First-principles data

Compound & Space group & Functional & Remark & Hole mass (harmonic mean over directions) [m_e] \\
\hline
K1 Rb1 Se5 & Cm, #8 & r²SCAN+D3(BJ) & - & 0.464 \\
Ca2 O1 S3 Sn1 & Pmc2₁, #26 & DFT-LDA & - & 0.627 \\
O3 Ru1 Ti1 & P2₁/m, #11 & rev-vdW-DF2 & doubtful & 5.864 \\
Al1 Mg2 Na1 S4 & I-42m, #121 & DFT-LDA & doubtful & 1.710 \\